At the LAK level, ordered Mg0.5Cd0.5Sc (P4/mmm) (at the lattice parameters of MgSc2In) shows a near-Fermi-level density of states (DOS, window half-width ≈ 0.2 eV) of 0.820 states/eV per atom and an average v_F of 3.949 10⁵ m/s. At the DFT (r2SCAN) level, Ti3AlC (Pm-3m) (+2.25% uniaxial strain along [110]) shows a near-Fermi-level density of states (DOS, window half-width ≈ 0.2 eV) of 0.597 states/eV per atom, a total energy per atom referenced to zero strain of 5.398 meV atom⁻¹ and a uniaxial normal stress (compression negative) of 5.236 GPa. According to SOGGA, ordered Sn0.875Ge0.125 (Cm) (P = 6 GPa) has a near-Fermi-level density of states (DOS, window half-width ≈ 0.2 eV) of 0.080 states/eV per atom. According to hybrid DFT (HSE06), Ba2LiO3 (Immm) has a near-Fermi-level density of states (DOS, window half-width ≈ 0.2 eV) of 0.590 states/eV per atom.